[PBE0-D3(BJ)//ωB97X-D3(BJ)] formation of the IrF3⁺/Cl⁻ ion pair in electron collisions with free IrF3Cl molecules (remark: not checked against measurements; includes a large, rough spin-orbit shift; a ground state's spin is unsure): thermochemical threshold Eth(0 K) = 10.23 eV
[r2SCAN] 4H-SiC, Mg-for-Si substitution (MgSi), 4H polytype, charge -2, C3v symmetry, local vibrational mode: the 2nd highest of 4, mostly of atoms other than the defect's Mg, 2-fold degenerate, in a phonon gap (remark: its lab check passed, but had no case like this): change in harmonic vibrational wavenumber when magnesium-26 replaces magnesium-24 in the defect center = -1.1 cm-1
[rev-vdW-DF2 on r2SCAN+rVV10 geometries] a-SiO2 (1 OH per 6 Si, Si36O75H6 supercell), reaction Si-OH + HF → Si-F + H2O of one molecule with one Si-OH bond, at one 1.61 Å bond picked as typical, with the attacked Si bonded to 4 O, and the leaving O to 1 H and 1 Si at an angle of 127° to the bond (remark: barely checked against measurements; the glass is a bond-switching model; probably about 0.2 eV too low, to judge by coupled cluster on molecules; the highest of 2 saddles): TS energy (relative to the isolated molecule and bare glass) = 0.62 eV, activation energy relative to the molecule's lowest-energy state next to the bond = 1.09 eV
[harmonic transition-state theory on rev-vdW-DF2] reaction MoH2(EtCp)2* + O* → MoH2(cyclo[C(CHCH3)CHCHCHCH])(EtCp)* + OH* on Mo(110) (remark: this method missed its lab check on barriers): log10 of the forward reaction rate per site in s⁻¹ at unit coverages and 200 °C = -0.9, log10 of the forward reaction rate per site in s⁻¹ at unit coverages and 300 °C = 1.4, log10 of the forward reaction rate per site in s⁻¹ at unit coverages and 400 °C = 3.0, log10 of the reverse rate constant in s⁻¹ at 300 °C, per site at unit coverages = 4.9
[HSE06] defect complex of an oxygen vacancy and an added hydrogen atom near the a-HfO2/a-In3GaZn2O8 heterointerface, 1.2 Å into the amorphous In3GaZn2O8 from interface 1 (remark: one site in one model; the defect moves or rebonds away from this site; a lower structure may be missing; the passivant doesn't stay bonded at the defect; a nearby site is lower; a lower state of another sort isn't counted; includes a wider rearrangement of the stack; its depth differs with its charge; not checked against measurements): Eb(H) at EF = EV of a-In3GaZn2O8 (vs. free H atom, Eb > 0 means bound) = 3.12 eV
[ωB97M-V/SMD//B3LYP-D4 with no outer waters] monocation [Fe(C4H4O5)(H2O)4]⁺ in water solution, octahedral, sextet, ligand bound by 1 alcohol O and 1 carboxyl O, protonated at carboxyl O; ligand, in any protonation state: L-malate: Wiberg bond order from Fe to the ligand's alcohol O = 0.66, Fe–O(carboxyl) Wiberg bond index = 0.32, lowest Fe–H2O bond order (Wiberg) = 0.17, max Wiberg BO for Fe–aqua bonds = 0.22
[PBEsol (partly with r2SCAN force constants) + T-matrix and Boltzmann transport] zinc-blende BN, C-for-B substitution (CB), neutral, 1 unpaired electron, 1e20 defects/cm³ (remark: the same calculation in r2SCAN missed its lab check; leaves out scattering by the defect's spin or reorientation): lattice thermal conductivity (LTC) at T = 200 K = 1240 W m⁻¹ K⁻¹, lattice thermal conductivity (LTC) at T = 400 K = 471 W m⁻¹ K⁻¹, lattice thermal conductivity (LTC) at T = 600 K = 348 W m⁻¹ K⁻¹
[r2SCAN+rVV10] Rh single atom on free-standing 1L h-BN with a four-atom vacancy cluster (one N plus three neighbours) terminated by 6 H, one per rim atom, at the transition state for passing through: atom–sheet distance, measured from the sheet's mid-plane = 0.00 Å, Bader effective charge of Rh, positive for electron loss = 0.01 e, Hirshfeld magnetic moment of Rh = 0.85 μ_B, total magnetization = 1 μ_B, shortest Rh-H distance = 2.00 Å, shortest Rh-N distance = 2.24 Å
[rev-vdW-DF2] solid C2H8OSi (SMILES COC[SiH3]), molecular crystal, space group Pna21, 8 formula units per primitive cell (remark: this method missed its lab check on differences between like compounds; this functional's sublimation energies depend on the pseudopotentials): sublimation energy excluding zero-point and thermal contributions = 48.9 kJ mol⁻¹, approximate solid-to-gas enthalpy change at 298 K (static energy change − 2RT) = 43.9 kJ mol⁻¹, energy cost of breaking up the lattice into free molecules without geometry relaxation = 49.8 kJ mol⁻¹, ΔE_intra (crystal conformation → relaxed gas-phase conformation) = -0.9 kJ mol⁻¹
[r2SCAN+rVV10] a-SiO2 with 4.1 surface OH sites per nm², loss peak (mostly the O-H stretch of OH bonded to Si; the higher in wavenumber of 2 such) in the infrared difference spectrum (after less before, reacting groups only, field normal to the surface, 20 cm-1 line width) of the step O-H* + SiH2I2 → O-SiH2I* + HI, 1.5 nm² cell (remark: such values missed their lab check in r2SCAN+rVV10; one small patch, and a learned potential made the glass; the product may have lower forms): harmonic normal-mode frequency = 3861 cm-1
[HSE06 on r2SCAN+rVV10 geometries] a free-standing (001) film of 5 cation layers cut from rutile (P42/mnm) TiO2, bare (remark: this method missed its lab check; the k-mesh can miss a band edge): ionisation energy from the bulk band edge (mean of both faces) = 6.24 eV
[r2SCAN] wurtzite AlN in P6_3mc, C-for-N substitution (CN), net spin 2 μB at charge +1 and 1 μB at charge 0 (remark: from an extrapolated curve; such barriers missed their lab check, and real ones can be far lower): Marcus-theory energy barrier to hole capture, initial charge 0 = 0.06 eV
[r2SCAN ΔSCF on HSE06 geometries] amorphous Al2O3 on amorphous Si3N4, O atom (bonded to 3 Al at 1.80 to 1.87 Å; 4.6 Å into the amorphous Al2O3 from the interface) in a stack (remark: atoms' shifts narrowly missed their lab check; one small model of the interface): O 1s core-level shift with respect to the mean binding energy in the a-Al2O3 interior = -0.46 eV
[ωB97M-V//ωB97X-D3(BJ)] Sb⁻ production from gas-phase SbS by electron attachment with S atom loss (remark: not checked against measurements): thermochemical threshold Eth(0 K) = 2.54 eV
[CCSD(T)//ωB97X-D3(BJ)] ionizing collision of an electron with a free InH2I molecule producing InHI + H⁺ + 2e (remark: not checked against measurements): thermochemical threshold Eth(0 K) = 16.49 eV
[PBEsol ΔSCF on r2SCAN+rVV10 geometries] hydroxylated m-HfO2(-111) slab with 2.3 singly coordinated and 2.3 bridge-bonded OH groups per nm² of surface, C atom (bonded to H, C and S; one of 2 alike) of intact adsorbed thiophene, coverage 0.76 per nm² (remark: not checked against measurements): core-level C 1s binding-energy shift (relative to C bonded to H, C and S in gaseous thiophene) = -0.73 eV
[optB88-vdW//r2SCAN+rVV10] pristine (100) surface of TiN, reaction [C5H7O2]* + Mo(NtBu)2(NMe2)2 → NMe2* + [C5H7O2]Mo(NtBu)2(NMe2)* (Mo(NtBu)2(NMe2)2 = bis(tert-butylimido)bis(dimethylamido)molybdenum) at a full inhibitor layer of acetylacetone (enol) (bound by Hacac → C5H7O2* + ½ H2; 3.4 per nm²), less one molecule per cell,, 1.78 nm² cell (remark: not checked against measurements; an unconfirmed saddle): energy of the transition state with respect to the separated reactants = 1.95 eV, surface reaction barrier starting from the adsorbed state = 2.95 eV
[BEEF-vdW on rev-vdW-DF2 geometries] clean Cu(111), ordered monolayer of the alcohol C4H10O (R-OH → RO* + ½ H2, R = butyl), 5.21 molecules per nm², 2 per cell (remark: this kind of calculation missed its lab check; such changes were mostly too negative): work function change upon coating = -1.44 eV
[rev-vdW-DF2] bare α-Al2O3(0001), ordered monolayer of the thiol C12H26S (R-SH → RS* + H*, R = dodecyl, H* on a surface anion), 2.56 molecules per nm², 1 per cell: number of gauche defects in the tails = 0 per cell, avg. no. of bonds to substrate = 1 per molecule, S_ads–Al_surf bond distance = 2.21 Å
[PBEsol ΔSCF on r2SCAN geometries] monoclinic HfZrO4 in Pc, H-Y pair (H_i–Y_Zr), polar orthorhombic phase, Hf and Zr in alternate (001) planes, charge 0, atom: O with 1 H at 0.98 Å, 2 Hf at 2.14 to 2.22 Å and 1 Y at 2.41 Å, 1.0 Å from the defect (remark: such values missed their lab check): O 1s BE shift referenced to the same crystallographic site in the pristine host = 2.17 eV, O 1s core-level shift with respect to the site-averaged pristine bulk value = 1.94 eV
[ωB97M-V//ωB97X-D3(BJ)] formation of the MoO2Cl(OH2)⁺/Cl⁻ ion pair in electron collisions with free MoO2Cl2(OH2) molecules (remark: not checked against measurements): thermochemical threshold Eth(0 K) = 7.71 eV
[optB88-vdW//rev-vdW-DF2] surface reaction CH2C(CH2)CH2O_ads → CH2C(CH2)CHO_ads + H_ads on single-crystal Ru(10-11) (remark: the same calculation in rev-vdW-DF2 missed its lab check; the saddle is mainly another motion than the bond's breaking): reaction barrier measured from the adsorbed reactant = 0.44 eV
[transition-state theory on rev-vdW-DF2//r2SCAN+rVV10] clean W(110), bis(cyclopentadienyl)dimethylhafnium adsorbed on a full inhibitor layer of acetic acid (bound by AcOH → C2H3O2* + ½ H2; 7.4 per nm²), 1.48 nm² cell, gas at 10 Pa (remark: not checked against measurements; with estimated vibrations): lg θeq for molecular adsorption at 250 °C, with no reactions considered = -10.9
[RPBE] Ge diffusion along the Σ7(321)[-111] STGB in fcc Au (remark: the same calculation in r2SCAN missed its lab check; may depend on the cell's width): barrier to germanium migration by an interstitial or interstitialcy mechanism along [-111] = 0.38 eV, barrier to germanium migration by an interstitial or interstitialcy mechanism along [1-45] = 0.52 eV